DFT results

Q: What does SOGGA give for Cs4Ca2MgZnAs4 (I-42m) (remark: doubtful)?
A: The hole mass (harmonic mean over directions) is 0.981 m_e.

Task: estimate the GGA-PBEsol result for LaYSe3 (Pnma, orthorhombic).
Answer: bulk modulus 57 GPa

Task: estimate the GGA-PBEsol result for Ca2SnTe3 (Immm, orthorhombic) (+1% uniaxial strain along [010]).
Answer: lowest optical phonon at the zone centre (negative if imaginary) 44.51 cm⁻¹

Task: estimate the GGA-PBEsol result for BaNiO3 (P63mc, hexagonal) (+0.8% uniaxial strain along [1-100]) (remark: without LO-TO splitting).
Answer: highest zone-center phonon frequency 640 cm-1

Task: estimate the PET-OMAD-S (machine-learned potential) result for Ti3SnO8 (C222, orthorhombic).
Answer: volume 12.0 Å³/atom

Task: estimate the r²SCAN result for MgZnSeTe (Cc, monoclinic).
Answer: density 4.451 g/cm³, mean distance to the nearest neighbour 2.547 Å, lattice constant a 8.580 Å, lattice constant b 8.577 Å, lattice constant c 7.344 Å and β of the conventional cell 125.1 °

Task: estimate the vdW-DF-cx result for Cd2Ga2O5 (R3m, rhombohedral) (remark: doubtful: it includes the strain energy of another functional's geometry).
Answer: formation energy -1.47 eV/atom

Q: What does SevenNet-l3i5 (machine-learned potential) give for Ba2SrH3O3Br3 (R3, rhombohedral) (+2% uniaxial strain along [11-20])?
A: The volume is 22.2 Å³/atom.

Task: estimate the r²SCAN result for SrCuP (P-6m2, hexagonal).
Answer: elastic Debye temperature 383.5 K

Q: What does r²SCAN give for Ba2AgAuAsP (Cm, monoclinic)?
A: The mean distance from Ag to its 3 nearest neighbours is 2.623 Å and the mean distance from Au to its 3 nearest neighbours is 2.613 Å.

Q: What does r2SCAN+SOC give for SrPt2Cd3 (P6/mmm, hexagonal)?
A: The density of states within about 0.2 eV of the Fermi level is 0.383 states/eV per atom.

Task: estimate the HSE result for ZnCdAl2Ga2O8 (C2/m, monoclinic).
Answer: mean distance from Ga to its 4 nearest neighbours 1.996 Å and mean distance from Al to its 4 nearest neighbours 1.815 Å